{"formula": "NdMnGe", "sg": "P4/nmm", "xc": "r²SCAN", "remark": "4f moments left out", "total magnetic moment per atom [μ_B/atom]": 0.00}